## Mn4Al2InGa (P4/mmm), 2 + 2 superlattice
rVV10 results
volume: 14 Å³ per atom

## Ni3HgGa2 (P4/mmm, No. 123)
r2SCAN meta-GGA results
crystal density: 10.93 g/cm³
nearest-neighbor distance averaged over all atoms: 2.506 Å
length of lattice vector a: 2.918 Å
cell length c: 9.213 Å
average distance between Ga and its 8 nearest neighbours: 2.470 Å